First-principles data

[PBEsol] La2Pd5Zn2 (space group P4/mmm), neutral Zn(i), 36 atoms per supercell, pure elements as reference: formation energy = 1.0 eV
[optB88-vdW] MoO2, (110) surface slab, approximately 10 Å thick, with Se on the outermost O sites: density of states within about 0.2 eV of the Fermi level = 0.561 states/eV per atom
[HSE06] CdInGaSe2Te2 (space group C2), neutral V(Te), 35 atoms per supercell, pure elements as reference: formation energy = 2.2 eV
[HSE06] MgAs2O6 (space group P-31m), (11-20) surface, t_film = 9.6 Å: surface energy = 1.3 J/m²
[HSE06] Hf2ZrNbN4 (space group Pmm2), neutral V(Hf) (site 1 of 2), 32-atom simulation cell: density of states within about 0.4 eV of the Fermi level = 0.228 states/eV per atom
[r2SCAN] NbV3Cu8 (space group C2/m): mean distance from Nb to its 12 nearest neighbours = 2.644 Å, mean distance from V to its 12 nearest neighbours = 2.596 Å
[SOGGA] Sn2GeTe4 (space group P-1): density of states within about 0.4 eV of the Fermi level = 0.408 states/eV per atom
[PBEsol] Ga4AlN4P (space group Imm2), neutral Al(P), 50 atoms per supercell, pure elements as reference: formation energy = 1.8 eV
[r2SCAN+SOC] YIr4Ga6 (space group I-42m), (001) surface, t_film = 13.8 Å: work function = 4.6 eV
[r2SCAN] La3Pt4Zn4 (space group C2/m), neutral La-on-Pt antisite (next to 2 Zn), 33-atom cell: mean outward shift of the defect site's first shell of neighbours = 0.381 Å, largest shift of a host atom = 0.633 Å
[WC] LaPd2Al3 (space group P6/mmm): density of states within about 0.4 eV of the Fermi level = 0.493 states/eV per atom
[HSE12s] Ca2LaZn3 (space group P4/mmm), (110) surface, 10.2 Å film: calculated band gap = 0.0 eV
[r2SCAN] A-type La2O3, Pb(La), 1 in every 18 substituted: lattice constant a = 3.930 Å, lattice constant c = 6.140 Å, mean distance from the doped site to its 7 nearest neighbours = 2.590 Å, change in volume per atom = -0.051 %
[PBEsol] LaZrNi2Ge2 (space group P-3m1), neutral V(Ni), 24 atoms per supercell, pure elements as reference: formation energy = 1.3 eV
[HSE06] NiB (space group I41/amd), (110) surface, t_film = 4.1 Å (remark: doubtful: it includes the strain energy of another functional's geometry): surface energy = 1.7 J/m²
[DD-r2SCANH] Ag2CO3 (space group P-6), Si(C) (site 1 of 3), 1 in every 6 substituted: calculated widest gap near the Fermi level = 2.524 eV, calculated gap between filled and empty levels = 2.524 eV [expt.: undoped Ag2CO3 (monoclinic, P21/m): band gap = 2.5 eV]